Simulation summary

r²SCAN+rVV10 run on amorphous SiO2 with 4.1 OH per nm², reaction [CH3O3S]* + HfCl4 → Cl* + [CH3O3S]HfCl3 at a full inhibitor layer of methanesulfonic acid (bound by MeSO3H + OH* → CH3SO3* + H2O; 3.4 per nm²), less one molecule per cell,, 1.45 nm² cell (remark: an unconfirmed saddle; one patch of a glass that a learned potential made; the slab has a lower form) finished: QTAIM charge of the reacting Si atom at the transition state = 3.30 e, QTAIM charge of the reacting O atom at the transition state = -1.49 e, QTAIM charge of the reacting Hf atom at the transition state = 2.58 e, QTAIM charge of the reacting Cl atom at the transition state = -0.67 e
r²SCAN+rVV10 run on a-Si3N4 slab terminated by NH2 (4.3 nm⁻²) and NH (4.3 nm⁻²), reaction C5HF6O2* + H* → Hhfac at a full inhibitor layer of hexafluoroacetylacetone (enol) (bound by Hhfac + NH2* → C5HO2F6* + NH3; 1.7 per nm²), 1.16 nm² of surface per supercell (remark: one patch of a glass that a learned potential made; the slab has a lower form) finished: QTAIM charge of the reacting Si atom at the transition state = 3.10 e, QTAIM charge of the reacting N atom at the transition state = -1.84 e, QTAIM charge of the reacting H atom at the transition state = 0.66 e, QTAIM charge of the reacting O atom at the transition state = -1.18 e